Calculated properties

With DFT (r2SCAN), we obtain for antipolar orthorhombic (Pbca) HfO2 with Y on 6.25% of the cation sites and compensating vacancies on 1.56% of the O sites, the dopants filling adjacent cation planes in turn normal to the polar phase's c axis (stress-free, Hf30Y2O63 cell) (remark: not checked against measurements) a relative energy with respect to the ferroelectric Pca2_1 phase of -15.2 meV per formula unit.
With r²SCAN+rVV10, we obtain for antipolar Pbca HfO2 co-doped with 6.25% Sc on the cation sublattice and 3.12% H on the anion sublattice (stress-free, one quasi-random Hf30Sc2O62H2 cell) (remark: not checked against measurements) a relative energy with respect to the ferroelectric Pca2_1 phase of -17.7 meV per formula unit.
Calculations on lanthanum and hydrogen co-doped monoclinic HfO2 (P21/c) with cation-site and anion-site dopant fractions of 6.25% and 3.12% respectively (stress-free, one quasi-random Hf30La2O62H2 cell) with DFT (r2SCAN) (remark: not checked against measurements) yield a relative energy with respect to the ferroelectric Pca2_1 phase of -31.3 meV per formula unit.
With DFT (r2SCAN), we obtain for non-polar orthorhombic Hf0.5Zr0.5O2 (space group Pbcn) co-doped with 6.25 cat.% Zn and 6.25 cat.% W (stress-free, one quasi-random Hf14Zr14Zn2W2O64 cell) (remark: not checked against measurements) a relative energy with respect to the ferroelectric Pca2_1 phase of 18.3 meV per formula unit.